Simulation summary

non-crystalline In–Ga–Zn oxide with [In]:[Ga]:[Zn] = 3:1:2, O atom (of a hydroxyl; neighbours In at 2.29 Å (which has 6 O), In at 2.32 Å (5 O), In at 2.37 Å (4 O); H at 0.977 Å; 0.98 Å from the defect) at interstitial H (charge -1; as a hydroxyl; nearest metals In at 2.7 Å, In at 2.8 Å, In at 2.8 Å, Ga at 2.9 Å and Zn at 3.3 Å); r2SCAN (remark: not checked against measurements; a learned potential made the glass; it may ionize in a larger cell; metals trap two of the electrons, and in HSE06 such forms are almost never as stable as charge +1; without the cell's charged background, about 0.2 eV higher per unit of positive charge; with the core hole its sign may differ); initial-state O 1s core-level binding energy shift relative to the O average in the defect-free film 1.02 eV; O 1s binding energy shift without final-state effects, relative to the same atom in the absence of the defect 1.46 eV
diamond cubic Si (Fd-3m), F on Si's site, charge +1, F relaxed off the site, no free-carrier scattering; PBEsol (partly with r²SCAN force constants) + T-matrix and Boltzmann transport (remark: the same calculation in r2SCAN missed its lab check on dopants that give free carriers; rough, as it's largely extrapolated to long waves; from a small supercell, whose images affect the defect strongly; rough, as an atom is too loosely held to be harmonic); phonon heat conductivity for 1 × 10²¹ defects per cubic centimeter at room temperature 11.4 W/(m K)
calcium-doped ZrO2 in the polar Pca2_1 phase, Ca on 3.12% of cation sites with compensating V_O on 1.56% of O sites, coherently strained (111) film, +2% biaxial, disorder represented by one Zr31CaO63 quasirandom cell, single ferroelectric domain, 1-axis long, 3-axis parallel to the fluorite-referenced polarization; r2SCAN (remark: not checked against measurements); C44 71 GPa; C55 52 GPa; C66 87 GPa
bare W(110) versus amorphous Si3N4 with 4.3 NH2 and 4.3 NH per nm², initial uptake of HfCl4 after the inhibitor 3-hexyne (100 Pa; a layer with a one-molecule gap in each cell wherever it stays), precursor pressure at the surface 10 Pa; transition-state theory on r²SCAN+rVV10 (no better than guessing on published processes) (remark: this method missed its lab check on sticking probabilities; first steps on ideal surfaces, not a film's selectivity; one patch of a glass that a learned potential made; the slab has a lower form; this approach missed its lab check on selectivity; uptake on Si3N4 may be too high; uptake on W(110) is rough); log10 of the uptake rate ratio of W(110) to Si3N4 at 150 °C -0.3; log10 of the uptake rate ratio of W(110) to Si3N4 at 250 °C -1.0; log10 of the uptake rate ratio of W(110) to Si3N4 at 350 °C -1.9
cubic Cu (Fm-3m), substitutional Na atom; r2SCAN (remark: not checked against measurements); Na defect formation energy (reference: elemental bulk Na) 1.59 eV
adsorption layer of CN on the molybdenum/nitrogen-terminated (001) facet of beta-phase Mo2N, in-plane cell area 1.08 nm²; RPBE//rev-vdW-DF2 (remark: not checked against measurements; the surface itself rearranges; at best metastable in rev-vdW-DF2; a forced packing, past saturation); adlayer formation energy per adsorbate at 14.8 nm⁻², from CH4(g), NH3(g) and H2(g) 3.84 eV
SiO2 on the polar faces of Al0.25Ga0.75N, N atom (bonded to 1 Al at 1.90 Å and 3 Ga at 1.95 to 1.96 Å; 5.9 Å into the Al0.25Ga0.75N from the interface at the N face (000-1) of Al0.25Ga0.75N) in a stack; HSE06 ΔSCF (remark: atoms' shifts narrowly missed their lab check; one small model of the interface); N 1s BE shift (reference: mean peak position inside the Al0.25Ga0.75N) 0.01 eV
w-ZnO:Sr with Sr at 16.7% of cation sites, 0 GPa, one Zn40Sr8O48 quasirandom supercell, spatially uniform +P to −P switching through P6_3/mmc; r2SCAN (remark: the same calculation in r2SCAN+rVV10 missed its lab check; real films switch at far lower fields); intrinsic coercive field from the maximum slope of the switching path, forward 19.4 MV/cm; intrinsic coercive field for backward switching, from the steepest slope of the energy path 18.0 MV/cm
reaction Ir(MeCp)(chd)* + O* → Ir(cyclo[C(CH2)CHCHCHCH])(chd)* + OH* on Ir(111), chd: 1,3-cyclohexadiene; r²SCAN+rVV10//rev-vdW-DF2 (remark: this method puts whole depositions too far uphill); energy of reaction with all species adsorbed separately -2.81 eV
CdSe (P63mc), inversion domain boundary of the type IDB* on (11-20), after sliding sideways from the ideal structure; LDA on r²SCAN geometries (remark: not checked against measurements); planar fault energy 129 mJ/m²
cubic Mo (Im-3m), isolated 1.78 nm thick (110) slab, slab of 8 atomic layers, ordered F adlayer (7.1 atoms/nm²) on the top surface, 300 K, transport along [001]; r2SCAN (remark: not checked against measurements); ballistic conductance per unit width for a Fermi level shift of -0.2 eV 23.7 G₀/nm; ballistic conductance per unit width for a Fermi level shift of -0.1 eV 24.2 G₀/nm; ballistic conductance per unit width for a Fermi level shift of +0.1 eV 23.2 G₀/nm; ballistic conductance per unit width for a Fermi level shift of +0.2 eV 24.0 G₀/nm
initially clean a-HfO2 after O → 2 F exchange at 10.0 O sites per nm², removal of one surface atom as HfF4(g), surface area of 1.20 nm² per cell; RPBE//r²SCAN+rVV10 (remark: not checked against measurements; a rebuilt layer, which a real surface needn't reach; an upper bound; one patch of a glass that a learned potential made; the slab may be too thin); ΔE_removal at the most favorable site found, with any ligands drawn from the surface -0.15 eV
non-crystalline In–Ga–Zn oxide with [In]:[Ga]:[Zn] = 2:1:1, O atom (bonded to 2 In and 1 Zn; to 2 In and 1 Ga without the defect; 2.14 Å from the defect) at an O vacancy (charge +2; the missing O was bonded to 2 In and 2 Zn; nearest metals Zn at 1.8 Å, Zn at 2.1 Å, In at 2.3 Å, In at 2.7 Å and Ga at 3.3 Å); HSE06 on r²SCAN geometries (remark: such values missed their lab check; a learned potential made the glass; includes a lasting rearrangement of the glass); nuclear quadrupole coupling constant C_Q of ¹⁷O 6.22 MHz
AgMo6Se8 (R-3), r2SCAN structure; HSE06; average Fermi velocity 2.00 ×10⁵ m/s
gas-phase ligand-exchange reaction Ti(CH3)Cl3 + Si2H6 → TiHCl3 + CH3SiH2SiH3; ωB97X-D3(BJ); reacting Ti-C bond length in reactant 1 2.01 Å; Mayer bond order in reactant 1 of the Ti–C bond involved in the reaction 1.20; Hirshfeld charge q_Ti in reactant 1 0.45 e; length of the reacting Si–H bond in the second reactant 1.49 Å; Mayer bond order of the second reactant's reacting silicon–hydrogen bond 0.95; net atomic charge of the reacting Si in reactant 2 by Hirshfeld partitioning 0.2 e
Pca2₁ ZrO2 with Ge on 12.5% of the cation sites, clustered on neighbouring sites, relaxed lattice, Zr28Ge4O64 simulation cell; r2SCAN (remark: not checked against measurements); lattice parameter a 5.332 Å; b lattice parameter 5.013 Å; c-axis lattice constant 5.061 Å
(0001)-oriented α-Al2O3 with a hydroxylated surface (15.3 bridging OH sites/nm²), band of the bend of OH bonded to two Al (the higher in wavenumber of 2 such; one mode per cell) at the reacting site before the step O-H* + SiH2Cl2 → O-SiH2Cl* + HCl, in-plane cell area of 1.4 nm²; rev-vdW-DF2 (remark: not checked against measurements); IR intensity per cell with the field normal to the surface 1.3 km/mol
reaction Cl2O⁺(g) → ClO⁺(g) + Cl(g); ωB97M-V//ωB97X-D3(BJ) (remark: not checked against measurements); fragmentation energy at 0 K 1.52 eV
isolated Ti⁰–La⁰ atom pair, lowest potential curve found, separated-atom asymptote set to zero; scalar-relativistic ωB97M-V (remark: not checked against measurements); E_int at R = 1.3 Å 44.35 eV; E_int at R = 1.4 Å 28.50 eV; E_int at R = 1.5 Å 17.98 eV; E_int at R = 1.6 Å 10.74 eV; E_int at R = 1.8 Å 2.839 eV; E_int at R = 2 Å -0.099 eV
a shorted capacitor of tetragonal (P4mm) KNbO3 (001) between TiC(001) electrodes, 17 cation planes thick, ending in NbO2, rock-salt TiC strained to fit the film, abrupt single-domain model, planes counted from the interface that the polarization points away from; r²SCAN+rVV10 (remark: not checked against measurements; the electrode is strained by up to 8.1%); layer-averaged cation Bader charge (cation layer 1) 2.72 e; layer-averaged cation Bader charge (cation layer 2) 0.83 e; layer-averaged cation Bader charge (cation layer 3) 2.85 e; layer-averaged cation Bader charge (cation layer 4) 0.83 e; layer-averaged cation Bader charge (cation layer 5) 2.85 e; layer-averaged cation Bader charge (cation layer 6) 0.83 e
Si27C18O45H54 model of porous organosilicate glass (SiCOH) with two methyls for every three silicon atoms, reaction Si-CH3 + H2 → Si-H + CH4 of one molecule with one Si-CH3 bond, single representative site before gas exposure, Si-C length 1.84 Å, attacked Si coordination 3 O + 1 C, leaving C coordination 3 H + 1 Si, angles at C of 111, 111 and 111 deg to the bond; r²SCAN+rVV10 (remark: the glass is a bond-switching model); net charge on the attacked Si by Bader partitioning 3.15 e; net Bader charge on the departing C -0.76 e
hydroxylated monoclinic ZrO2 (-111) surface with a bridging OH density of 4.5 nm⁻², reaction [C4H9S]* + Ru(EtCp)2 → EtCp* + [C4H9S]Ru(EtCp)* (Ru(EtCp)2 = bis(ethylcyclopentadienyl)ruthenium) at a full inhibitor layer of butanethiol (bound by BuSH + OH* → C4H9S* + H2O; 3.0 per nm²), less one molecule per cell,, surface cell area 1.33 nm², p = 10 Pa; transition-state theory on rev-vdW-DF2//r²SCAN+rVV10 (remark: not checked against measurements; from a constrained structure, not a true saddle; with estimated vibrations); base-10 logarithm of the unimolecular rate constant from the adsorbed state in s⁻¹ at 250 °C -7.7
reaction SiCl* → Cl* + Si* on Si-terminated tetragonal MoSi2(112) precovered with 4.8 Si per nm², in-plane cell area 1.24 nm²; harmonic transition-state theory on rev-vdW-DF2 (remark: this method missed its lab check on clean surfaces' barriers; an adsorbed state may be short-lived; the barrier may be far too high, as the path may not begin at the reactant's lowest pose; the surface itself rearranges; a lower path, on which other bonds change too, may exist); log10 kb (s⁻¹ per site, unit coverages) at 300 °C 2.5
the gas-phase reaction GeMe3(OEt) → GeHMe3 + MeCHO; ωB97M-V//PBE0-D3(BJ) (remark: not checked against measurements); Δ‡H at 298 K (one step) 254.9 kJ/mol; ΔG‡ (298 K, 1 bar), one step 257 kJ/mol; ΔG‡ (500 K, 1 bar), one step 258 kJ/mol; ΔG‡ (700 K, 1 bar), one step 258 kJ/mol
amorphous InGaZnO4 with a low mass density of 5.24 g cm⁻³, O atom (bonded to 1 In and 2 Ga; 3.11 Å from the defect) (the higher in coupling of 2 such) at an O vacancy (charge 0; the missing O was bonded to 2 In and 1 Ga; nearest metals In at 2.4 Å, In at 2.5 Å, Ga at 3.1 Å, Ga at 3.4 Å and In at 3.5 Å); HSE06 on r²SCAN geometries (remark: such values missed their lab check; a learned potential made the glass); nuclear quadrupole coupling constant C_Q of ¹⁷O 5.78 MHz
wurtzite GaN (P63mc), F in an interstitial position paired with F in an interstitial position, charge -1, spin 1/2, about Cs symmetry, nucleus: Ga with 4 N at 1.96 to 1.97 Å, 1.96 Å from the atom with the most spin; HSE06 (remark: the isotropic part lacks core polarization); principal value of A(⁶⁹Ga) closest to zero -51.9 MHz; intermediate-magnitude principal value of the ⁶⁹Ga hyperfine tensor -53.7 MHz; largest-magnitude principal value of the ⁶⁹Ga hyperfine tensor -55.3 MHz
the aqueous cleavage of the Si-N bond of Si(OH)3-NH2 (a cluster model of silicon nitride) by HF with H3PO4, 3 further explicit waters, etchant at 1 mol/L, its parts already together, associative path; ωB97M-V/C-PCM//B3LYP-D4 (remark: this method missed its lab check; the change with temperature is unreliable; ωB97M-V's Si-N barriers are far below those from measured etch rates); common logarithm of the transition-state theory (TST) rate per bond per second with 1 molar pre-associated etchant at 80 °C 9.9; common logarithm of the transition-state theory (TST) rate per bond per second with 1 molar pre-associated etchant at 160 °C 8.8
undercoordinated Si atom with three C neighbours near the interface of 4H-SiC/SiO2 on the polar faces of the 4H-SiC, 0.8 Å into the 4H-SiC from interface 1, the Si face, (0001), of 4H-SiC against SiO2, total charge 0, reaction: Si• + HCl → Si-Cl + H; LC-ωPBE + transition-state theory with a kT/h prefactor (remark: one path at one site in one model; the released atom ends up bonded, not free; an end point may not be fully relaxed; not checked against measurements); zero-point-corrected log10 of the reverse reaction rate in s⁻¹ at 125 °C -21.3; zero-point-corrected log10 of the reverse reaction rate in s⁻¹ at 400 °C -7.1
amorphous Al2Sc (a-Al2Sc), from a melt-quench simulation; PBEsol (remark: a learned potential made the glass); Sc–Sc distance of closest approach 2.95 Å; shortest Sc–Al nearest-neighbor distance 2.65 Å; Al–Al distance of closest approach 2.43 Å
α-cristobalite SiO2(101) surface with 4.9 single silanol groups per nm², Mo atom (in Cl3HMo; bonded to H and 3 Cl, and to O of the surface) of the adsorbed product of the step O-MoCl4* + AlHMe2 → O-MoHCl3* + AlMe2Cl (earlier: MoCl5 binds at O-H and loses Cl as HCl), surface coverage 0.61 nm⁻²; r²SCAN ΔSCF on r²SCAN+rVV10 geometries (remark: not checked against measurements; the product may have lower forms; about the mean of a spin-split line; functionals disagree widely; less sure for a transition metal in a compound); initial-state part of the Mo 3d5/2 shift (relative to Mo bonded to 6 C in gaseous hexacarbonylmolybdenum) 3.49 eV
gas-phase dissociation AsHMe2 → AsHMe + CH3; r²SCAN-D4//ωB97X-D3(BJ) (remark: not checked against measurements); bond dissociation energy at 0 K 2.48 eV
non-crystalline In–Ga–Zn oxide with [In]:[Ga]:[Zn] = 4:1:1, O atom (bonded to 2 In, 1 Ga and 1 Zn; 3.51 Å from the defect) at interstitial H (charge -1; as a hydroxyl; nearest metals In at 2.3 Å, Zn at 2.4 Å, In at 2.6 Å, In at 2.7 Å and In at 3.4 Å); HSE06 on r²SCAN geometries (remark: such values missed their lab check; a learned potential made the glass; it may ionize in a larger cell; metals trap two of the electrons, and in HSE06 such forms are almost never as stable as charge +1; includes a lasting rearrangement of the glass); nuclear quadrupole coupling constant C_Q of ¹⁷O 3.14 MHz